At the DFT-HSE06 level, K4Zn2OS3 (Cm) shows a theoretical least direct gap of 3.60 eV. At the DFT-HSE06 level, Li3CuHgZnSnSiS8 (P1) shows a theoretical least direct gap of 2.37 eV and a theoretical band gap with spin-orbit coupling of 2.37 eV.